H2O on the GaN(0001) surface with three Cl atoms per four top-layer Ga, coverage 0.95 per nm², intact; r2SCAN+rVV10 (remark: distant slab atoms move, so it may depend on the cell's size; the slab has an unscreened polarization field); length of the shortest adsorbate-to-surface O-Ga bond 1.93 angstrom; min. d(H···Cl), H-bond with the adsorbed molecule's O-H as the donor 1.95 angstrom; largest adsorption-induced change in O-H bond length 0.033 angstrom
AlMe2(OiPr) adsorbed on fluorinated β-Ga2O3(010), with 2.9 terminal F and 8.7 bridging F per nm², coverage 0.73 per nm², intact; r2SCAN+rVV10 (remark: the surface is metastable, as it has a lower form; at best metastable, as a reacted form is lower in r2SCAN+rVV10; a bond of the surface opens); length of the shortest adsorbate-to-surface O-Ga bond 1.90 angstrom; length of the shortest adsorbate-to-surface Al-F bond 1.79 angstrom; largest adsorption-induced change in Al-O bond length 0.161 angstrom; largest adsorption-induced change in C-O bond length 0.084 angstrom; largest adsorption-induced change in Al-C bond length 0.032 angstrom
EtOH adsorbed on bare GaAs(110), coverage 0.74 per nm², intact; r2SCAN+rVV10; length of the shortest adsorbate-to-surface O-Ga bond 2.08 angstrom; largest adsorption-induced change in C-O bond length 0.028 angstrom; largest adsorption-induced change in O-H bond length 0.020 angstrom